Calculations on the (10-11) surface of B6O3N4 [P-62m] with r2SCAN meta-GGA yield a surface energy γ of 1.9 J/m^2.

With r2SCAN meta-GGA, we obtain for the (331) ScIr₂Al surface [No. 225] a workfunction of 4.0 eV.